HSE06+D3(BJ) gives 3R-TaS2 (space group R3m) a density of states N(E) averaged over approximately EF ± 0.4 eV of 0.517 states/eV per atom.
DFT-r2SCAN predicts that TaNbZn₄Tl₂ (space group P4/mmm, no. 123) (1 + 1 superlattice) has a density of states N(E) averaged over approximately EF ± 0.4 eV of 0.263 states/eV per atom.
DFT-r2SCAN gives niobium diboride (NbB₂) (space group R-3m, no. 166) a density of states N(E) averaged over approximately EF ± 0.4 eV of 0.139 states/eV per atom.
DFT-PBEsol predicts that Sr2Zn2In4SnPb (space group P4mm) (2 + 2 superlattice) (remark: doubtful: the k-mesh, or the interpolation on it, may be too coarse) has a density of states N(E) averaged over approximately EF ± 0.4 eV of 0.302 states/eV per atom.
DFT-r2SCAN gives YNiCuZn (space group R3m) a density of states N(E) averaged over approximately EF ± 0.4 eV of 0.544 states/eV per atom.
rSCAN gives LaYN₂ (space group P4/mmm, no. 123) (1 + 1 superlattice) a density of states N(E) averaged over approximately EF ± 0.4 eV of 0.089 states/eV per atom.
DFT-r2SCAN gives TiGe (space group Pnma, no. 62) a density of states N(E) averaged over approximately EF ± 0.4 eV of 0.411 states/eV per atom.
DFT-PBEsol gives Mo₄Fe (space group I4/m, no. 87) a density of states N(E) averaged over approximately EF ± 0.4 eV of 0.857 states/eV per atom, a spin polarisation near the Fermi level of 16.37 % and a largest local magnetic moment (spin contribution) of 2.102 μB.
r2SCAN+SOC gives CuAgAlFeS₄ (space group P2, no. 3) (2 + 2 superlattice) (remark: not the ground state) a density of states N(E) averaged over approximately EF ± 0.4 eV of 0.234 states/eV per atom, a largest local magnetic moment (spin contribution) of 3.639 μB and a maximum absolute m_orb over all atomic sites of 0.034 μB.
HSEsol predicts that Ti2Cu3 (space group I4/mmm) has a density of states N(E) averaged over approximately EF ± 0.4 eV of 0.419 states/eV per atom, a spin polarisation near the Fermi level of -14.59 % and a largest local magnetic moment (spin contribution) of 0.572 μB.
DFT-PBEsol gives Y₄PTeSe₂ (space group P2/m, no. 10) a density of states N(E) averaged over approximately EF ± 0.4 eV of 0.382 states/eV per atom.
DFT-PBEsol predicts that Ta₂Cu₃Ni₃ (space group P-6m2, no. 187) has a density of states N(E) averaged over approximately EF ± 0.4 eV of 0.861 states/eV per atom.
DFT-r2SCAN predicts that AgCuCoSn (space group Pmmm, no. 47) has a density of states N(E) averaged over approximately EF ± 0.4 eV of 0.660 states/eV per atom.
DFT-PBEsol predicts that HfVNi2Ge2 (space group Pmm2) (2 + 2 superlattice) has a density of states N(E) averaged over approximately EF ± 0.4 eV of 0.760 states/eV per atom, a spin polarisation near the Fermi level of 6.48 % and a largest local magnetic moment (spin contribution) of 0.272 μB.
DFT-PBEsol gives TaNbFe₂Ni₄ (space group P4/mmm, no. 123) (1 + 1 superlattice) a density of states N(E) averaged over approximately EF ± 0.4 eV of 0.794 states/eV per atom, a spin polarisation near the Fermi level of -48.14 %, a largest local magnetic moment (spin contribution) of 0.850 μB, an E_MCA (positive: easy axis, negative: easy plane) of 0.008 meV atom⁻¹, a MAE density (easy axis if positive) of 0.106 MJ/m³ and a local orbital moment on the most magnetic species of 0.036 μB.
DFT (LDA) predicts that AgRuRh₂Co₂ (space group Pm, no. 6) (2 + 2 superlattice) has a density of states N(E) averaged over approximately EF ± 0.4 eV of 1.373 states/eV per atom, a spin polarisation near the Fermi level of -10.27 % and a largest local magnetic moment (spin contribution) of 1.520 μB.
DFT-PBEsol predicts that Mo₄C₃ (space group R-3m, no. 166) has a density of states N(E) averaged over approximately EF ± 0.4 eV of 0.570 states/eV per atom.
DFT-HSE06 gives MoP (space group Pnma) (remark: doubtful: the average over energy may be far from the value at the Fermi level itself, and can even change the other way) a density of states N(E) averaged over approximately EF ± 0.4 eV of 0.370 states/eV per atom.
DFT-HSE06 gives HfPdNiAl (space group F-43m, no. 216) a density of states N(E) averaged over approximately EF ± 0.4 eV of 0.463 states/eV per atom.
MS-PBEl predicts that ScNiGa (space group Imma, no. 74) has a density of states N(E) averaged over approximately EF ± 0.4 eV of 0.648 states/eV per atom.
DFT-HSE06 predicts that NiPtZn₆ (space group P4/mmm, no. 123) (1 + 1 superlattice) has a density of states N(E) averaged over approximately EF ± 0.4 eV of 0.197 states/eV per atom.
MS0 predicts that InAlSb₂ (space group P6₃mc, no. 186) has a density of states N(E) averaged over approximately EF ± 0.4 eV of 0.341 states/eV per atom.
DFT-HSE06 predicts that TaNbB₄ (space group P6/mmm, no. 191) (1 + 1 superlattice) has a density of states N(E) averaged over approximately EF ± 0.4 eV of 0.282 states/eV per atom, a GH of 229.0 GPa, a Hill Young's modulus EH of 553.5 GPa, an elastic stiffness coefficient c11 of 654.3 GPa, an elastic stiffness coefficient c13 of 195.0 GPa and an elastic stiffness coefficient c33 of 503.2 GPa.
HSE06+D3(BJ) predicts that 3R-niobium(IV) sulfide has a density of states N(E) averaged over approximately EF ± 0.4 eV of 0.594 states/eV per atom.